[HSE06 ΔSCF on r²SCAN geometries] In-Ga-Zn oxide (amorphous, 10:1:1 metal atomic ratio), In atom (neighbours O at 2.09, 2.10, 2.16, 2.16 and 2.30 Å; nearest metal Ga at 3.01 Å), quenched structure 6, no defects (remark: not checked against measurements; a learned potential made the glass): In 3d chemical shift in binding energy, referenced to the average of all In sites in the defect-free film = 0.17 eV
[HSE06 ΔSCF on r²SCAN geometries] amorphous In-Ga-Zn oxide (In:Ga:Zn = 2:1:1), In atom (with a share of the trapped electrons; neighbours O at 2.11, 2.18, 2.24, 2.33 and 2.38 Å; nearest metal Ga at 2.65 Å; 1.95 Å from the defect) at an O vacancy with one H 2.9 Å away (charge -1; as H on metal; the missing O was bonded to 2 In, 1 Ga and 1 Zn; the metals nearest to the vacant site are Ga at 1.6 Å, In at 1.9 Å, Zn at 2.3 Å, In at 2.3 Å and Zn at 3.0 Å) (remark: not checked against measurements; a learned potential made the glass; it may ionize in a larger cell; metals trap two of the electrons, and in HSE06 such forms are almost never as stable as charge +1; without the cell's charged background, about 0.2 eV higher per unit of positive charge): In 3d chemical shift in binding energy, referenced to the average of all In sites in the defect-free film = -0.76 eV
[HSE06 ΔSCF on r²SCAN geometries] In-Ga-Zn oxide (amorphous, 1:3:2 metal atomic ratio), In atom (with a share of the trapped electrons; neighbours O at 2.09, 2.18, 2.38 and 2.40 Å; nearest metal Zn at 2.88 Å; 1.54 Å from the defect) at an O vacancy (charge 0; the missing O was bonded to 1 In, 1 Ga and 2 Zn; nearest metals In at 1.5 Å, Zn at 1.8 Å, Ga at 2.0 Å, Zn at 2.5 Å and Ga at 3.6 Å) (remark: not checked against measurements; a learned potential made the glass): In 3d chemical shift in binding energy, referenced to the average of all In sites in the defect-free film = -0.74 eV
[LAK ΔSCF on r²SCAN geometries] amorphous In-Ga-Zn oxide (In:Ga:Zn = 2:1:3), In atom (neighbours O at 2.10, 2.16, 2.19 and 2.20 Å; H at 1.80 Å; nearest metal Zn at 3.10 Å; 1.8 Å from the defect) at an O vacancy with one H 3.7 Å away (charge +1; as H on metal; the missing O was bonded to 3 In and 2 Zn; the metals nearest to the vacant site are Zn at 2.2 Å, In at 2.2 Å, In at 2.3 Å, In at 2.5 Å and Zn at 2.5 Å) (remark: not checked against measurements; a learned potential made the glass; without the cell's charged background, about 0.2 eV higher per unit of positive charge): In 3d chemical shift in binding energy, referenced to the average of all In sites in the defect-free film = -0.01 eV
[LAK ΔSCF on r²SCAN geometries] In-Ga-Zn oxide (amorphous, 4:1:1 metal atomic ratio), In atom (with a share of the trapped electrons; neighbours O at 2.07, 2.10 and 2.19 Å; nearest metal In at 2.66 Å; 1.47 Å from the defect) at an O vacancy (charge 0; the missing O was bonded to 3 In; nearest metals In at 1.5 Å, In at 2.3 Å, In at 2.8 Å, In at 3.8 Å and In at 3.9 Å) (remark: not checked against measurements; a learned potential made the glass; includes a lasting rearrangement of the glass): In 3d chemical shift in binding energy, referenced to the average of all In sites in the defect-free film = -0.11 eV
[HSE06 ΔSCF on r²SCAN geometries] amorphous In-Ga-Zn oxide (In:Ga:Zn = 1:1:2), In atom (with a share of the trapped electrons; neighbours O at 2.10, 2.20 and 2.21 Å; nearest metal In at 2.86 Å; 1.7 Å from the defect) at an O vacancy with one H 3.1 Å away (charge -1; as H on metal; the missing O was bonded to 1 In, 1 Ga and 2 Zn; the metals nearest to the vacant site are In at 1.7 Å, In at 2.1 Å, Zn at 2.2 Å, Ga at 2.7 Å and Zn at 3.2 Å) (remark: not checked against measurements; a learned potential made the glass; metals trap two of the electrons, and in HSE06 such forms are almost never as stable as charge +1; includes a lasting rearrangement of the glass; without the cell's charged background, about 0.2 eV higher per unit of positive charge): In 3d chemical shift in binding energy, referenced to the average of all In sites in the defect-free film = -0.18 eV
[r²SCAN ΔSCF on HSE06 geometries] amorphous Al2O3/amorphous InGaZnO4 heterostructure, In atom (bonded to 4 O at 2.12 to 2.16 Å and 1 S at 2.55 Å; bonded to the added S; 0.7 Å into the amorphous Al2O3 from the interface) at an O vacancy with added S (charge 0; 1.6 Å into the amorphous InGaZnO4 from the interface) in a stack (remark: atoms' shifts narrowly missed their lab check; one small model of the interface): ΔBE (In 3d, same atom, with defect minus without) = 0.00 eV
[r²SCAN ΔSCF] amorphous In-Ga-Zn oxide (In:Ga:Zn = 3:1:1), In atom (with a share of the trapped electrons; neighbours O at 2.14, 2.14 and 2.17 Å; nearest metal Ga at 2.65 Å; 1.52 Å from the defect) at an O vacancy (charge 0; the missing O was bonded to 1 In and 2 Ga; nearest metals In at 1.5 Å, Ga at 1.6 Å, Ga at 2.4 Å, Zn at 2.7 Å and In at 3.4 Å) (remark: not checked against measurements; a learned potential made the glass): In 3d chemical shift in binding energy, referenced to the average of all In sites in the defect-free film = -0.04 eV